Computed values

With DFT-r2SCAN, we obtain for CaPdGa in Pbcm a L* (CIELAB colour) of 82, an a* coordinate in CIELAB color space of 0.00, a CIE b* of 3 and a C* of 3.
With DFT-r2SCAN, we obtain for Ca2RuAl3 in P63/mmc, No. 194 an E_form of -0.44 eV atom⁻¹.
With r2SCAN+rVV10, we obtain for the 121Sb Mössbauer resonance in Cs3ScSb2Te6 in C2/m, No. 12 a Sb isomer shift relative to InSb of -7.05 mm/s, a quadrupole coupling eQV_zz at the Sb site of 0.35 mm/s, an electric field gradient Vzz at Sb of -0.80 ×10²¹ V/m² and an antimony electric field gradient (EFG) asymmetry parameter of 0.04.
With DFT-r2SCAN, we obtain for Ag6TaF12 in R-3, No. 148 an electric field gradient Vzz at Ag of -5.29 ×10²¹ V/m², a silver electric field gradient (EFG) asymmetry parameter of 0.88, an electric field gradient Vzz at Ta of 1.71 ×10²¹ V/m², a tantalum electric field gradient (EFG) asymmetry parameter of 0.00, a Ta quadrupolar coupling constant CQ (absolute value) of 131 MHz and a highest Ta NQR frequency of 28.0 MHz.
With DFT-r2SCAN, we obtain for Ca2AuAl in Amm2, No. 38 a gold 5d occupation number per atom of 9.8, an Au 5d-band center vs. EF (occupied states) of -5.05 eV, an aluminum 3p occupation number per atom of 3.0 and an Al 3p-band center vs. EF (occupied states) of -1.91 eV.
Calculations on C8H8B2F4 in P21/c with r2SCAN with spin–orbit coupling yield an energy separation of the spin-split valence bands of 0.00 meV, a VB spin-splitting coefficient α of 0.00 eV Å, a conduction-electron spin splitting of 0.00 meV and a conduction-band spin-splitting coefficient α of 0.00 eV Å.
Calculations on Li2RuH6 in Immm, No. 71 with DFT-HSE06 yield a theoretical direct band gap of 2.34 eV and a theoretical energy gap including spin-orbit interaction of 2.15 eV.
With r2SCAN+U+rVV10, we obtain for Ti3TeCl7 in P3m1, No. 156 (remark: One compound that might be among its lowest competing phases, Ti5Te6 (structure by analogy, space group P-3m1, with 33 atoms in its primitive cell), went uncalculated, so the energy above the hull may be too low) a convex hull distance ΔE_hull of 30 meV per atom.
Calculations on trirutile cobalt antimonate with r2SCAN+U yield a Curie–Weiss temperature of -13 K.
With DFT-r2SCAN, we obtain for SrLa4Pt4 in I4/m, No. 87 a bulk modulus of 51 GPa.
Calculations on La2Ag2Zn3 in C2/m with DFT-r2SCAN yield an elastic stiffness C11 of 108 GPa, an elastic stiffness C12 of 54.6 GPa, an elastic stiffness C13 of 48.4 GPa, an elastic stiffness C22 of 106 GPa, an elastic stiffness C23 of 37.7 GPa and an elastic stiffness C33 of 95.4 GPa.
Calculations on Ca3NiSn3 in C2/m, No. 12 with DFT-r2SCAN yield a ρλ product along the least favorable axis of 59.2 ×10⁻¹⁶ Ω m².
With r2SCAN+U+rVV10, we obtain for NaTl2CrBr6 in P21/c, No. 14 an electric field gradient Vzz at Na of -0.122 ×10²¹ V/m², a sodium electric field gradient (EFG) asymmetry parameter of 0.33, a Na quadrupolar coupling constant CQ (absolute value) of 0.307 MHz, a highest Na NQR frequency of 0.157 MHz, an electric field gradient Vzz at Tl of -4.03 ×10²¹ V/m² and a thallium electric field gradient (EFG) asymmetry parameter of 0.72.
With DFT-r2SCAN, we obtain for HfVAs in Pnma, No. 62 an E_form of -0.89 eV atom⁻¹.
Calculations on Cs3GaO3 in C2/m, No. 12 with DFT-r2SCAN yield a ΔE(VB1–VB2) of 0.00 eV.
Calculations on Pd6Au5As in Immm, No. 71 with DFT-r2SCAN yield a Pd–As nearest-neighbor distance of 2.48 Å and a Pd–Au nearest-neighbor distance of 2.73 Å.
Calculations on Ba3Fe2InO8 in P-3m1, No. 164 with r2SCAN+U yield an indium 5p occupation number per atom of 0.7, an occupied In 5p band center relative to the valence band maximum of -4.12 eV, an oxygen 2p occupation number per atom of 5.2 and an occupied O 2p band center relative to the valence band maximum of -2.29 eV.
Calculations on Cs7Fe4S8 in Cc, No. 9 with r2SCAN+rVV10 yield an elastic stiffness C44 of 5.6 GPa, an elastic stiffness C55 of 11.1 GPa, an elastic stiffness C66 of 5.5 GPa, an elastic stiffness C15 of 3.8 GPa, an elastic stiffness C25 of 0.0 GPa and an elastic stiffness C35 of -4.0 GPa.
With DFT-r2SCAN, we obtain for CuAuSbTe in R-3m, No. 166 a free-carrier plasma energy without interband screening of 4.50 eV, an unscreened plasma energy (minimum over polarisation directions) of 4.22 eV, a lowest plasmon frequency of 3.06 eV, a width of the transparent region above the plasmon frequency of 0.00 eV, a quasi-static Q_LSPR (−ε1/ε2) at 633 nm of 0.94 and an opaque-surface solar absorptance α_sol of 32 %.
With DFT-r2SCAN, we obtain for α-thorium tetrachloride a r2SCAN band gap without spin-orbit coupling of 4.17 eV.
Calculations on Rb3Sr2CaCl9 in P-3m1 with r2SCAN+rVV10 yield a Bader volume averaged over Rb sites of 34.0 Å3, a Bader volume averaged over Sr sites of 17.5 Å3, a Bader volume averaged over Ca sites of 12.5 Å3 and a Bader volume averaged over Cl sites of 38.5 Å3.
With r2SCAN+rVV10, we obtain for BaAgVS4 in P21/m, No. 11 a ΔE(VB1–VB2) of 0.00 eV.
Calculations on Gd2Ge2O7 in C2/m with DFT-r2SCAN yield a bulk modulus of 125 GPa.
Calculations on Zr6Pt7Ga16 in Fm-3m with DFT-r2SCAN yield a DOS(EF) of 0.30 per eV per atom.